L12 LiAl₃ was studied in r2SCAN, where its magnetic moment equals 0.00 μB per atom.
O36 Ti1 Y17 Zr6 (P1) was studied in r2SCAN (remark: the magnetic order is undecided), where its magnetic moment equals 0.02 μB per atom.
Within PBEsol, ThIrGa (P-62m) is found to have a magnetic moment of 0.00 μB per atom.
Br1 Hf1 (R3̄m) was studied in r²SCAN+rVV10, where its magnetic moment equals 0.00 μB per atom.
ordered PdIn₀.₅Al₀.₅ (P4/mmm) was studied in r2SCAN, where its magnetic moment equals 0.00 μB per atom.
Within r2SCAN, Cd1 Mg2 Se4 Zn1 (Pmn2₁) is found to have a magnetic moment of 0.00 μB per atom.
CsDy(C2O4)(SO4)·H2O (P21/c) was studied in r2SCAN (remark: 4f moments left out), where its magnetic moment equals 0.00 μB per atom.
Within r2SCAN, Ni2 Tc1 (Immm) is found to have a magnetic moment of 0.00 μB per atom.
γ-silver(I) iodide was studied in r2SCAN, where its magnetic moment equals 0.00 μB per atom.
Within r2SCAN, Fe1 Ir3 Sm2 (R3̄m) (remark: 4f moments left out) is found to have a magnetic moment of 0.00 μB per atom.
Within PBEsol, Mg1 Ru2 Sc3 (P4/mmm) is found to have a magnetic moment of 0.00 μB per atom.
Zr3NiGa3 (C2/m) was studied in r2SCAN, where its magnetic moment equals 0.00 μB per atom.
TiMoN2 (P-6m2) was studied in HSE06 (remark: the magnetic order is undecided), where its magnetic moment equals 0.08 μB per atom.
BaNd2ZnO5 (I4/mcm) was studied in r2SCAN (remark: 4f moments left out), where its magnetic moment equals 0.00 μB per atom.
Er1 Mg1 Ni1 (P6̄2m) was studied in r2SCAN (remark: 4f moments left out), where its magnetic moment equals 0.00 μB per atom.
C1 N1 Ti2 (R3̄m) was studied in r2SCAN, where its magnetic moment equals 0.00 μB per atom.
Within r²SCAN+rVV10, ordered Ge₀.₂₅Si₀.₇₅Te (Pm3̄m) is found to have a magnetic moment of 0.00 μB per atom.
Within r2SCAN, La3GaSe6 (Cmc21) is found to have a magnetic moment of 0.00 μB per atom.
Au3Sb(NO2)4(NO3)16 (P-1) was studied in HSE06+D3, where its magnetic moment equals 0.00 μB per atom.
Ga3 Ni1 Y1 (Pnma) was studied in r2SCAN, where its magnetic moment equals 0.00 μB per atom.
Cr1 Ni2 S4 (C2/m) was studied in r2SCAN, where its magnetic moment equals 0.00 μB per atom.
Bi2 S2 Se1 (R3̄m) was studied in rev-vdW-DF2, where its magnetic moment equals 0.00 μB per atom.
Y₂Se₃ (yttrium sesquiselenide) (Fddd) was studied in r2SCAN, where its magnetic moment equals 0.00 μB per atom.
Within r2SCAN, Bi1 O4 Sr2 (Pbam) is found to have a magnetic moment of 0.00 μB per atom.